We ran r2SCAN+rVV10 on SnIrPtO6 in Cm (remark: doubtful: it includes the strain energy of another functional's geometry) and found that its E_mix (ref. SnPt2O6 and SnIr2O6, both C2/m) is 3.950 meV atom⁻¹.